* a-In-Ga-O (cation ratio In:Ga = 2:1), 24 Ga atoms, pristine structure from quench run 7: r2SCAN (remark: not checked against measurements; a learned potential made the glass) SD over atoms of the Ga 1s chemical shift (initial state) 0.27 eV, minimum initial-state Ga 1s binding energy shift relative to the mean -0.56 eV, maximum initial-state Ga 1s CLS (site BE minus the atoms' mean BE) 0.43 eV